According to r2SCAN meta-GGA, MgMoF5 (C2/c) (remark: not the ground state) has a maximum local spin moment of 1.950 μB.
According to r2SCAN+D3(BJ)-ATM, Nb2IrPdSi2 (010) (Pmc21) (22.0 Å film) has an average DOS within approximately ±0.2 eV of the Fermi level of 0.611 states/eV per atom.
According to DFT (PBEsol), Ti5GeSi2 (Ama2) has a lattice constant a of 5.096 Å, a lattice constant b of 7.439 Å and a lattice parameter c of 12.87 Å.
At the DFT (PBEsol) level, Si(Ga) (site 1 of 3) in Sr2Cu3Ga4Ge (P-4m2) (6.25% Si) shows an average DOS within approximately ±0.4 eV of the Fermi level of 0.377 states/eV per atom.
At the r2SCAN meta-GGA level, Zr4CN3 (P-3m1) shows a formation energy from the elements of -1.64 eV atom⁻¹.
At the r2SCAN meta-GGA level, B(Ge) in Tl2GeSe3 (P-1) (1 in 6) shows a substitution energy of 1.33 eV.
At the r2SCAN+SOC level, CeSi2 (110) (I41/amd) (10.0 Å film) (remark: doubtful: it includes the strain energy of another functional's geometry) shows a surface energy per unit area of 1.00 J/m².
At the DFT (PBEsol) level, V(N)[0] (next to 2 Al) in InAl2N3 (Imm2) (54-atom cell, from the pure elements) shows a formation energy E_f of 3.13 eV.
According to mTASK, Ta3Nb4Fe (P4/mmm) has an average DOS within approximately ±0.4 eV of the Fermi level of 0.994 states/eV per atom, a DOS spin polarization near EF of 0.82 % and a maximum local spin moment of 2.485 μB.
At the BEEF-vdW level, Ag2CuSbSe4 (100) (I-42m) (5.7 Å film) shows an average DOS within approximately ±0.2 eV of the Fermi level of 0.503 states/eV per atom.
According to r2SCAN meta-GGA, K2MgGeSe4 (I-42m) has a formation energy from the elements of -1.14 eV atom⁻¹.
At the DFT (PBEsol) level, a neutral Pd vacancy (site 2 of 4) in Ca2Pd9Bi (P4/mmm) (24-atom cell, from the pure elements) shows a formation energy E_f of 0.96 eV.
At the HISS level, Zn(Zr) in t-ZrO2 (1 in 8) shows a theoretical largest Eg near the Fermi energy of 5.029 eV, a theoretical highest occupied to lowest unoccupied eigenvalue gap of 0.000 eV, a total magnetic moment per cell of 2 μB and a maximum local spin moment of 0.334 μB. In experiments on undoped ZrO2 (tetragonal, P42/nmc), the band gap is 5.8 eV.
According to TM, YNb2Pd9 (P4/mmm) has an average DOS within approximately ±0.4 eV of the Fermi level of 0.920 states/eV per atom.
At the SCAN+rVV10 level, V(Hf)[0] in Hf3CrAl3Ge2 (P31m) (27-atom cell, from the pure elements) (remark: doubtful: it includes the strain energy of another functional's geometry) shows a formation energy E_f of 1.87 eV.
At the DFT (PBEsol) level, Bi(Si) in LiGaSi2O6 (C2/c) (1 in 8) shows a total magnetic moment per cell of 1 μB and a maximum local spin moment of 0.213 μB.